DFT results

[optB88-vdW on rev-vdW-DF2 geometries] HfO₂(-111) (monoclinic, clean surface), ordered monolayer of the amine C8H19N (R-NH2 → RNH2*, R = octyl), areal density 2.29 nm⁻², 1-molecule supercell (remark: this kind of calculation missed its lab check; such changes were mostly too negative): work function change upon coating (vacuum level shift, no band bending) = -1.51 eV